crystal  space group  functional  E_form [eV per atom]  experimental value
YAlO₃ (yttrium orthoaluminate)  Cmcm, No. 63  DFT (r2SCAN)  -3.51  YAlO3 (perovskite, Pnma): formation enthalpy -1813.4 kJ/mol (298 K)
YAg₃PdO₄  Pnma, No. 62  r²SCAN+rVV10  -1.28  -
Cu₂TaO₃  P1, No. 1  DFT (r2SCAN)  -1.89  -
AlRuVO₅  P2/c, No. 13  r²SCAN+U  -2.28  -
Re₂Ru₃Os₃Ir₄  Amm2, No. 38  DFT (r2SCAN)  -0.13  -
Ti5Co2ZnC5  P4/mmm  DFT (PBEsol)  -0.66  -
InMo₆O₆  P3̄1m, No. 162  DFT (r2SCAN)  -1.37  -
AlNbIrTe₅  P6₃mc, No. 186  r²SCAN+rVV10  -0.39  -